First-principles data

Compound  Symmetry  Case  Theory  Remark  Result
boron nitride  P-6m2, No. 187  neutral interstitial B (B_i), 36-site supercell, μ_B at the B-rich limit  r2SCAN+rVV10  -  defect formation energy 6.3 eV
FeNiB2  I-4m2, No. 119  (100)-oriented surface, 5.9-Å-thick slab  DFT-PBE  -  work function φ 4.9 eV
D022 NbPd3  I4/mmm, No. 139  (100)-oriented surface, 3.9-Å-thick slab  DFT-PBE  doubtful: it includes the strain energy of another functional's geometry  γ_surf 1.9 J/m^2
Ga2AlP3  P3m1, No. 156  (11-20)-oriented surface, 7.7-Å-thick slab  PBE+SOC  -  EA 4.2 eV